PBE+U run on GeMn3NiO7 [#173] finished: unit cell dimension a = 7.976 Å, cell length c = 4.938 Å
HSE run on KNiO6I [#149], +1.2% [0001] uniaxial strain finished: unit cell dimension a = 4.929 Å, cell length c = 6.193 Å, crystallographic density D_x = 4.086 g/cc, mean nearest-neighbor separation = 1.964 Å, minimum first-shell distance around O = 1.863 Å, longest O–X distance (X = first-shell neighbor) = 1.871 Å
r²SCAN run on VRhCoIr [#47], +0.8% equibiaxial strain in (001) finished: unit cell dimension a = 3.635 Å, b = 3.772 Å, cell length c = 3.741 Å, crystallographic density D_x = 13.11 g/cc, mean nearest-neighbor separation = 2.608 Å, minimum first-shell distance around Co = 2.608 Å
r²SCAN run on In5N2Sb3 [#44], +0.8% [010] uniaxial strain finished: unit cell dimension a = 3.482 Å, b = 24.73 Å, cell length c = 5.491 Å, crystallographic density D_x = 6.795 g/cc, mean nearest-neighbor separation = 2.491 Å, minimum first-shell distance around N = 2.133 Å
HSE run on ilmenite-type ZnSnO3 [#148], -3% [0001] uniaxial strain finished: unit cell dimension a = 5.336 Å, cell length c = 13.71 Å, crystallographic density D_x = 6.838 g/cc, mean nearest-neighbor separation = 2.031 Å, minimum first-shell distance around O = 2.031 Å, longest O–X distance (X = first-shell neighbor) = 2.288 Å [experiment: unstrained ZnSnO3 (ilmenite, R-3): a = 5.284, c = 14.091 Å (powder X-ray diffraction)]
r²SCAN run on Rb2PdPtO4 [C2], Amm2 order finished: unit cell dimension a = 4.766 Å, b = 12.04 Å, cell length c = 5.995 Å, crystallographic density D_x = 5.177 g/cc, mean nearest-neighbor separation = 2.181 Å
GGA-PBEsol run on NbSn2PtTe7Se [#6], -2.25% [001] uniaxial strain finished: unit cell dimension a = 5.807 Å, b = 8.078 Å, cell length c = 7.117 Å, crystallographic density D_x = 7.449 g/cc, mean nearest-neighbor separation = 2.695 Å, minimum first-shell distance around Sn = 2.755 Å
GGA-PBEsol run on CrPt2Ni [#119] finished: unit cell dimension a = 3.713 Å, cell length c = 7.657 Å, crystallographic density D_x = 15.76 g/cc, mean nearest-neighbor separation = 2.625 Å
r²SCAN run on Rh2O3(II)-type Fe2O3 [Pbcn], -2.25% biaxial strain in the (100) plane finished: unit cell dimension a = 7.668 Å, b = 4.987 Å, cell length c = 5.138 Å, crystallographic density D_x = 5.398 g/cc, mean nearest-neighbor separation = 1.956 Å, minimum first-shell distance around Fe = 1.955 Å [experiment: unstrained Fe2O3 (haematite (α), R-3c): density 5.3 g/cm³]
GGA-PBEsol run on BeHgZn3Te5 [#44] finished: unit cell dimension a = 4.279 Å, b = 4.279 Å, cell length c = 30.54 Å, crystallographic density D_x = 6.198 g/cc, mean nearest-neighbor separation = 2.599 Å
r²SCAN+D3(BJ) run on W4Se5Te3 [#156], +2% equibiaxial strain in (0001) finished: unit cell dimension a = 3.452 Å, cell length c = 26.70 Å, crystallographic density D_x = 9.120 g/cc, mean nearest-neighbor separation = 2.597 Å, minimum first-shell distance around W = 2.553 Å, longest W–X distance (X = first-shell neighbor) = 2.716 Å
r²SCAN run on ZrTaCSn [P3m1] finished: unit cell dimension a = 3.303 Å, cell length c = 28.42 Å, crystallographic density D_x = 9.967 g/cc, mean nearest-neighbor separation = 2.435 Å
r²SCAN run on V2Al [#63] finished: unit cell dimension a = 4.251 Å, b = 9.392 Å, cell length c = 4.162 Å, crystallographic density D_x = 5.151 g/cc, mean nearest-neighbor separation = 2.558 Å
r²SCAN+D3(BJ) run on NbW3Se6Te2 [#187], -1.6% [1-100] uniaxial strain finished: unit cell dimension a = 3.323 Å, cell length c = 27.02 Å, crystallographic density D_x = 8.713 g/cc, mean nearest-neighbor separation = 2.588 Å, minimum first-shell distance around Se = 2.527 Å, longest Se–X distance (X = first-shell neighbor) = 2.547 Å
GGA-PBEsol run on AuPF6 [#225] finished: unit cell dimension a = 8.238 Å, crystallographic density D_x = 4.063 g/cc, mean nearest-neighbor separation = 1.739 Å, smallest separation between any gold atom and another atom = 2.486 Å
HSE run on CaCdNb4O12 [#12], -0.5% [010] uniaxial strain finished: unit cell dimension a = 11.13 Å, b = 9.060 Å, cell length c = 5.263 Å, crystallographic density D_x = 5.077 g/cc, mean nearest-neighbor separation = 2.011 Å, minimum first-shell distance around Nb = 1.958 Å